Computed values

formula  symmetry  case  theory  remark  result
orthorhombic NiSe2  -  -  DFT-PBEsol  -  calculated bandgap 0.00 eV
ordered Zr0.25Ti0.75S2  R-3m  -  SCAN  doubtful: it includes the strain energy of another functional's geometry  mixing energy relative to TiS2 and ZrS2 in the Fd-3m structure 10.02 meV atom⁻¹
LiTaF6  Fm-3m  -  r2SCAN+D3(BJ)-ATM  without LO-TO splitting  highest phonon wavenumber at q = 0 (without LO–TO splitting) 718 cm⁻¹
CaAuAs  I4_1md  -  PET-OMAD-S (machine-learned potential)  without LO-TO splitting  highest phonon wavenumber at q = 0 (without LO–TO splitting) 222 cm⁻¹
PoTe3Se8  P2/m  -  r2SCAN+D3(BJ)  -  mean separation ⟨d⟩ between tellurium and its 6 closest neighbors 2.821 angstrom; mean separation ⟨d⟩ between polonium and its 6 closest neighbors 2.872 angstrom
In2S2Se  Immm  in the Sc2S2Se lattice  rev-vdW-DF2  without LO-TO splitting  highest phonon wavenumber at q = 0 (without LO–TO splitting) 387 cm⁻¹
CaRhO6I  P312  -  DFT-PBEsol  -  C33 111.1 GPa; C44 45.85 GPa; Poisson's ratio (Hill) 0.290; longitudinal sound velocity v_l (polycrystalline) 5.823 km/s; polycrystalline shear wave velocity 3.167 km/s; elastic Debye temperature θ_D 448.9 K
InB3P4  R3m  at p = 10 GPa  GFN1-xTB (tight binding)  -  average DOS within approximately ±0.2 eV of the Fermi level 0.293 states/eV per atom